DFT results

formula; space group; case; functional; remark; density of states within about 0.2 eV of the Fermi level [states/eV per atom]
Ta7Mo; I4/mmm; -; DFT (LDA); -; 1.209
Ge2IrTi2; P4/mnc; (100)-oriented surface, 12.8 Å film; SOGGA; -; 0.639
BaCaZn; P4/mmm; (110)-oriented surface, 8.2 Å film; SOGGA; doubtful; 1.103
YZrGe; P4/nmm; -; vdW-DF-cx; -; 0.842